Calculated properties

With DFT (PBEsol), we obtain for Nb4AlC3 (P63/mmc) (-0.75% uniaxial strain along [1-100]) an average Poisson strain of 0.192 %.
Calculations on intermetallic MnCu5 (P2/m, monoclinic) (+2.25% axial strain in the [001] direction) with DFT (PBE) yield an average volume per atom of 12.5 A^3/atom.
Calculations on MgPt3N3F3 (Pm) (-3% biaxial strain in the (001) plane) with DFT (PBE) yield a DOS within ~0.2 eV of EF of 0.322 states/eV per atom, a ΔE vs. the undeformed cell of 28.51 meV atom⁻¹ and an average in-plane normal stress (+ tensile, − compressive) of -10.21 GPa.
Calculations on HfNb4C5 (hafnium niobium carbide) (R-3m, rhombohedral) with r²SCAN+rVV10 yield an average volume per atom of 11.4 A^3/atom.
Calculations on ZrTi2N3 (Cmmm) with DFT (PBEsol) yield a DOS within ~0.4 eV of EF of 0.403 states/eV per atom and an energy relative to the ordered I4/mmm structure of 9.336 meV atom⁻¹.
Calculations on YbPbS2 (ytterbium lead sulfide) (R-3m, rhombohedral) with DFT (PBEsol) (remark: doubtful; 4f levels left out) yield a calculated bandgap energy of 1.49 eV.
Calculations on TiPtS4 (titanium platinum sulfide) (P2/m, monoclinic) with HSE06 hybrid DFT yield a calculated lowest direct bandgap of 1.252 eV.
Calculations on InGaAl2O6 (P-3m1) with DFT (PBEsol) yield a harmonic mean of the directional hole effective masses of 1.477 m₀, a Voigt–Reuss–Hill shear modulus of 92.49 GPa, a Young's modulus E in the Hill approximation of 239.9 GPa, a stiffness matrix element C11 of 310.1 GPa and a stiffness matrix element C12 of 168.1 GPa.
Calculations on ordered Ta0.5Nb0.5C (R-3m, rhombohedral) with DFT (PBE) yield a DOS within ~0.2 eV of EF of 0.336 states/eV per atom and an avg. Fermi velocity vF of 7.493 10⁵ m/s.
With HSE06 hybrid DFT, we obtain for CdGaAlSe4 (cadmium gallium aluminum selenide) (I-4, tetragonal) a calculated bandgap energy of 2.84 eV.
Calculations on intermetallic RuMo (P3m1, trigonal) with DFT (PBE) yield a density of 11.02 g/cc, an average nearest-neighbor distance ⟨dNN⟩ of 2.690 Å, an a of 2.766 Å, a cell length c of 13.44 Å and a mean Mo-site bond distance (CN = 12) of 2.779 Å.
With PBE+U, we obtain for CeMg2Si2-type BaPd2As2 a DOS within ~0.2 eV of EF of 0.392 states/eV per atom.
Calculations on intermetallic Eu2Zn3Sn (Pmc2_1, orthorhombic) with PBE+U yield an a of 4.730 Å, a length of lattice vector b of 8.138 Å and a cell length c of 7.763 Å.
Calculations on intermetallic AgInCuSn (Pm, monoclinic) (1 GPa) with PBEsol+D3(BJ) yield a DOS within ~0.2 eV of EF of 0.358 states/eV per atom.
Calculations on Ti2NbVSi8 (titanium niobium vanadium silicide) (C222, orthorhombic) with DFT (PBEsol) yield an average volume per atom of 13.7 A^3/atom.
Calculations on Ti3Se4Te2 (P-3m1) (on the lattice of Hf3Se4Te2) with PBE+D3(BJ) yield an average nearest-neighbor distance ⟨dNN⟩ of 2.667 Å and a mean Ti-site bond distance (CN = 6) of 2.668 Å.